DFT results

When the homogeneous gas reaction in which PtCl2(CO)2 oxidatively adds CH3OH to afford PtH(CH3O)Cl2(CO)2 is calculated with r2SCAN-D4//ωB97X-D3(BJ) (remark: the same calculation in ωB97M-V missed its lab check on transition metals' reaction enthalpies), the enthalpy change of the reaction at 298 K is 165.9 kJ/mol.
We ran PW6B95-D3(BJ)//ωB97X-D3(BJ) on the gas-phase ligand exchange Sc(N(CH3)2)3 + AlH3 → ScH(N(CH3)2)2 + AlH2(N(CH3)2) (remark: not checked against measurements) and found that its enthalpy change of the reaction at 298 K is 0.6 kJ/mol.
When the bimolecular gas-phase exchange SiH2Cl2 + Al(C2H5)3 → SiHCl2CH2CH3 + AlH(C2H5)2 is calculated with CCSD(T)//ωB97X-D3(BJ) (remark: not checked against measurements), the enthalpy change of the reaction at 298 K is -22.7 kJ/mol.
When the bimolecular gas-phase exchange PtF6 + BH3 → PtHF5 + BH2F is calculated with ωB97M-V//ωB97X-D3(BJ) (remark: not checked against measurements; a species has a lower, rearranged form; strong spin-orbit coupling is left out), the enthalpy change of the reaction at 298 K is -259.9 kJ/mol, the Gibbs free energy of the products relative to the reactants at 100 °C and 1 bar is -280.2 kJ/mol, the Gibbs free energy of the products relative to the reactants at 200 °C and 1 bar is -285.3 kJ/mol, the Gibbs free energy of the products relative to the reactants at 300 °C and 1 bar is -290.3 kJ/mol and the Gibbs free energy of the products relative to the reactants at 400 °C and 1 bar is -295.2 kJ/mol.
We ran ωB97M(2)//PBE0-D3(BJ) on the gas-phase reaction Mo(EtCp)2H2 + H2 → Mo(EtCp)H3 + EtCpH (remark: not checked against measurements; far from the other functionals; a ground state's spin is unsure) and found that its reaction enthalpy ΔH_r at T = 298 K is 370.7 kJ/mol.
We ran PBE0-D3(BJ)//ωB97X-D3(BJ) on the gas-phase insertion Si(CH3)3(N(CH3)2) + SiH2 → CH3N(CH3)Si(CH3)2SiH2CH3 and found that its enthalpy change of the reaction at 298 K is -234.4 kJ/mol.
When the gas-phase reaction Zr(MeCp)2Me(OMe) + HF → Zr(MeCp)2MeF + MeOH is calculated with CCSD(T)//PBE0-D3(BJ) (remark: not checked against measurements), the reaction enthalpy ΔH_r at T = 298 K is -41.2 kJ/mol.
When the gas-phase reaction MoO2Br2 + Si(NH2)(OSiH3)3 → MoO2(NH2)Br + SiBr(OSiH3)3 (second reactant: a molecular model of an amino group on oxide; surface modeled: silicon oxynitride) is calculated with ωB97M-V//ωB97X-D3(BJ) (remark: not checked against measurements), the enthalpy change of the reaction at 298 K is 16.1 kJ/mol, the Gibbs free energy of the products relative to the reactants at 100 °C and 1 bar is 16.0 kJ/mol, the Gibbs free energy of the products relative to the reactants at 200 °C and 1 bar is 16.1 kJ/mol, the Gibbs free energy of the products relative to the reactants at 300 °C and 1 bar is 16.2 kJ/mol and the Gibbs free energy of the products relative to the reactants at 400 °C and 1 bar is 16.2 kJ/mol.
When the gas-phase reaction Rh(CH2CHCHCH2)Cp → Rh(CH2CHCHCH2) + Cp is calculated with rev-vdW-DF2//PBE0-D3(BJ) (remark: not checked against measurements), the reaction enthalpy Δ_rH at T = 298 K is 436.5 kJ/mol.
We ran CCSD(T)//ωB97X-D3(BJ) on the bimolecular gas-phase exchange Zn(CH3)2 + SiH2Cl2 → Zn(CH3)Cl + SiH2ClCH3 (remark: not checked against measurements) and found that its enthalpy change of the reaction at 298 K is -68.1 kJ/mol.
We ran PBE0-D3(BJ) on the gas-phase reaction CH3CH(CH3)NCCHNC(CH3)CH3 → CH3C(CH3)NCHCNH + CH3CHCH2 (remark: not checked against measurements) and found that its reaction enthalpy Δ_rH at T = 298 K is 96.6 kJ/mol and its ΔrS at 298 K, 1 bar is 179 J/(mol K).
When the gas-phase reaction Al(CH3CH(CH2)CH3)2Cp → Al(CH3CH(CH2)CH3)(CH3)Cp + CH3CHCH2 is calculated with ωB97M-V//PBE0-D3(BJ) (remark: not checked against measurements), the reaction enthalpy Δ_rH at T = 298 K is 81.9 kJ/mol.
When the gas-phase abstraction TaBr5 + SiCl3 → TaBr4 + SiBrCl3 is calculated with r2SCAN-D4//ωB97X-D3(BJ) (remark: the same calculation in ωB97M-V missed its lab check on transition metals' reaction enthalpies; strong spin-orbit coupling is left out), the enthalpy change of the reaction at 298 K is -88.8 kJ/mol.
When the gas-phase reaction AlH3 + H2O → AlH2(OH) + H2 is calculated with r2SCAN-D4//PBE0-D3(BJ) (remark: not checked against measurements), the reaction enthalpy ΔH_r at T = 298 K is -135.5 kJ/mol.
When the gas-phase reaction Al(CH3CH(CH2)CH3)2I → Al(CH3CH(CH2)CH3)I + CH3CH(CH2)CH3 is calculated with CCSD(T)//PBE0-D3(BJ) (remark: not checked against measurements), the reaction enthalpy Δ_rH at T = 298 K is 325.9 kJ/mol.
We ran PW6B95-D3(BJ)//ωB97X-D3(BJ) on the homogeneous gas reaction in which Mo(C6H6)(CO)2 oxidatively adds SiH4 to afford MoH(C6H6)(SiH3)(CO)2 (remark: the same calculation in ωB97M-V missed its lab check on transition metals' reaction enthalpies; the bond is only partly broken in the product) and found that its enthalpy change of the reaction at 298 K is -125.8 kJ/mol.
When the gas-phase reaction Zr(MeCp)(NMe2)3 → Zr(MeCp)H(NMe2)2 + MeN=CH2 is calculated with PBE0-D3(BJ) (remark: not checked against measurements), the reaction enthalpy ΔH_r at T = 298 K is 187.9 kJ/mol and the molar reaction entropy Δ_rS_m at 298 K and 1 bar is 168 J/(mol K).
When the bimolecular gas-phase exchange SiCl(CH3)3 + Zn(C2H5)2 → SiCl(CH2CH3)(CH3)2 + Zn(C2H5)(CH3) is calculated with CCSD(T)//ωB97X-D3(BJ) (remark: not checked against measurements), the enthalpy change of the reaction at 298 K is -9.0 kJ/mol.
We ran RPBE//PBE0-D3(BJ) on the gas-phase reaction Rh(MeCp)(chd) → Rh(MeCp) + chd (chd: 1,3-cyclohexadiene) (remark: not checked against measurements) and found that its reaction enthalpy Δ_rH at T = 298 K is 283.0 kJ/mol.
When the gas-phase reaction SiI3OCH(CH2N(CH3)2)(CH3) → SiIOCH(CH2N(CH3)2)(CH3) + I2 is calculated with optB88-vdW//PBE0-D3(BJ) (remark: not checked against measurements), the reaction enthalpy Δ_rH at T = 298 K is 191.0 kJ/mol.
We ran ωB97M-V//ωB97X-D3(BJ) on the gas-phase abstraction Ru(CH2CHCHCH2)(PhEt) + H → Ru(cyclo[C(CH2CH2)CHCHCHCHCH])(CH2CHCHCH2) + H2 (PhEt: ethylbenzene) (remark: this method missed its lab check on transition metals' reaction enthalpies) and found that its enthalpy change of the reaction at 298 K is -9.0 kJ/mol, its Gibbs free energy of the products relative to the reactants at 100 °C and 1 bar is -17.2 kJ/mol, its Gibbs free energy of the products relative to the reactants at 200 °C and 1 bar is -19.9 kJ/mol, its Gibbs free energy of the products relative to the reactants at 300 °C and 1 bar is -22.9 kJ/mol and its Gibbs free energy of the products relative to the reactants at 400 °C and 1 bar is -26.0 kJ/mol.
We ran CCSD(T)//ωB97X-D3(BJ) on the gas-phase ligand exchange RuOF4 + SiH3N(CH3)2 → RuO(N(CH3)2)F3 + SiH3F (remark: not checked against measurements) and found that its enthalpy change of the reaction at 298 K is -208.5 kJ/mol.
We ran r2SCAN-D4//ωB97X-D3(BJ) on the abstraction AlH(CH3)2(g) + Cl(g) → AlH(CH2)(CH3)(g) + HCl(g) and found that its enthalpy change of the reaction at 298 K is -34.1 kJ/mol.
When the gas-phase reaction MoOF3 + SiH4 → Mo(O)HF2 + SiH3F is calculated with CCSD(T)//PBE0-D3(BJ) (remark: not checked against measurements), the reaction enthalpy ΔH_r at T = 298 K is -57.8 kJ/mol.
We ran PBE0-D3(BJ) on the gas-phase reaction SiF3(NMe2) → SiHF3 + MeN=CH2 (remark: not checked against measurements) and found that its reaction enthalpy ΔH_r at T = 298 K is 178.3 kJ/mol and its molar reaction entropy Δ_rS_m at 298 K and 1 bar is 159 J/(mol K).
When the gas-phase reaction HfF4 + H2O → HfF3(OH) + HF is calculated with ωB97M-V//PBE0-D3(BJ) (remark: not checked against measurements), the reaction enthalpy ΔH_r at T = 298 K is 39.1 kJ/mol, the Gibbs free energy change of the reaction at 298 K and 1 bar is 34 kJ/mol, the Gibbs free energy change of the reaction at 500 K and 1 bar is 31 kJ/mol and the Gibbs free energy change of the reaction at 700 K and 1 bar is 26 kJ/mol.
When the gas-phase silylation NbF5 + SiH2Cl2 → Nb(SiHCl2)F4 + HF is calculated with ωB97M-V//ωB97X-D3(BJ) (remark: not checked against measurements), the enthalpy change of the reaction at 298 K is 159.6 kJ/mol, the Gibbs free energy of the products relative to the reactants at 100 °C and 1 bar is 160.3 kJ/mol, the Gibbs free energy of the products relative to the reactants at 200 °C and 1 bar is 161.1 kJ/mol, the Gibbs free energy of the products relative to the reactants at 300 °C and 1 bar is 161.8 kJ/mol and the Gibbs free energy of the products relative to the reactants at 400 °C and 1 bar is 162.5 kJ/mol.
When the gas-phase reaction TiF3 → TiF2 + F is calculated with r2SCAN+rVV10//PBE0-D3(BJ), the reaction enthalpy Δ_rH at T = 298 K is 626.5 kJ/mol.
We ran optB88-vdW//PBE0-D3(BJ) on the gas-phase reaction Al(CH3CH(CH2)CH3)2Br → Al(CH3CH(CH2)CH3)(CH3)Br + CH3CHCH2 (remark: not checked against measurements) and found that its reaction enthalpy Δ_rH at T = 298 K is 73.0 kJ/mol.
We ran ωB97M-V//PBE0-D3(BJ) on the gas-phase reaction Mg(iBu)2 → MgH(iBu) + Me2C=CH2 (remark: not checked against measurements) and found that its reaction enthalpy ΔH_r at T = 298 K is 85.5 kJ/mol, its Gibbs free energy change of the reaction at 298 K and 1 bar is 34 kJ/mol, its Gibbs free energy change of the reaction at 500 K and 1 bar is -4 kJ/mol and its Gibbs free energy change of the reaction at 700 K and 1 bar is -42 kJ/mol.
When the gas-phase ligand exchange TaBr5 + AlCl3 → TaBr4Cl + AlBrCl2 is calculated with ωB97M-V//ωB97X-D3(BJ) (remark: not checked against measurements), the enthalpy change of the reaction at 298 K is -2.9 kJ/mol, the Gibbs free energy of the products relative to the reactants at 100 °C and 1 bar is -9.3 kJ/mol, the Gibbs free energy of the products relative to the reactants at 200 °C and 1 bar is -11.1 kJ/mol, the Gibbs free energy of the products relative to the reactants at 300 °C and 1 bar is -12.9 kJ/mol and the Gibbs free energy of the products relative to the reactants at 400 °C and 1 bar is -14.8 kJ/mol.
We ran ωB97M-V//PBE0-D3(BJ) on the gas-phase reaction Cd(NEt2)2 → Cd(NHEt)(NEt2) + C2H4 (remark: not checked against measurements) and found that its reaction enthalpy ΔH_r at T = 298 K is 83.2 kJ/mol, its Gibbs free energy change of the reaction at 298 K and 1 bar is 33 kJ/mol, its Gibbs free energy change of the reaction at 500 K and 1 bar is -3 kJ/mol and its Gibbs free energy change of the reaction at 700 K and 1 bar is -38 kJ/mol.